First-principles data

sphalerite (ZnS), sulfur-on-zinc antisite defect (S_Zn), charge 0, atom: S with 3 S at 2.23 to 2.57 Å, part of the defect by PBEsol ΔSCF on r²SCAN geometries (remark: such values missed their lab check, which had only other elements) -> S 2p BE shift vs. pristine crystal 0.92 eV
monoclinic HfO₂ (space group P2₁/c, No. 14), substitutional barium impurity at the hafnium site adjacent to a substitutional sulfur impurity at the oxygen site (Ba_Hf–S_O), charge -2, on the O site with 3 Hf at 2.04 to 2.14 Å, atom: S with 4 Hf at 2.40 to 3.22 Å, 9 O at 2.63 to 3.07 Å and 1 Ba at 2.87 Å, part of the defect by PBEsol ΔSCF on r²SCAN geometries (remark: such values missed their lab check, which had only other elements) -> S 2p core-level binding energy shift relative to substitutional S on the O site in charge state 0 -0.58 eV
4H-SiC (space group P63mc), S on C's site next to Si on C's site, 4H polytype, charge 0, on the C site with 4 Si at 1.88 to 1.90 Å and the C site with 4 Si at 1.89 Å, atom: S with 4 Si at 2.14 to 2.46 Å, part of the defect by PBEsol ΔSCF on r²SCAN geometries (remark: such values missed their lab check, which had only other elements) -> S 2p core-level binding energy shift relative to substitutional S on the C site in charge state +2 -1.36 eV
amorphous HfO₂ film on a monolayer of MoS₂, S atom (bonded to 3 Mo at 2.35 to 2.36 Å; 3.2 Å from the defect's centre; 1.5 Å into the monolayer MoS2 from the other interface) at an S vacancy (charge 0; 1.5 Å into the monolayer MoS2 from the interface) in a stack by r²SCAN ΔSCF on HSE06+D3(BJ) geometries (remark: atoms' shifts narrowly missed their lab check; one small model of the interface) -> ΔBE (S 2p, same atom, with defect minus without) -0.07 eV
2H-MoS₂ (space group P6₃/mmc, No. 194), substitutional selenium impurity at the sulfur site (Se_S), 2H polytype, at the measured lattice, charge 0, atom: S with 3 Mo at 2.40 Å, 3.4 Å from the defect by HSE06 ΔSCF on r²SCAN geometries (remark: such values missed their lab check, which had only other elements) -> S 2p BE shift vs. pristine crystal 0.03 eV
zinc-blende InP (space group F-43m), Cd on In's site next to S on P's site, charge 0, atom: S with 3 In at 2.60 Å and 1 Cd at 2.70 Å, part of the defect by PBEsol ΔSCF on r²SCAN geometries (remark: such values missed their lab check, which had only other elements; one k-point can split like atoms by about 0.3 eV) -> S 2p core-level binding energy shift relative to substitutional S on the P site in charge state +1 -0.39 eV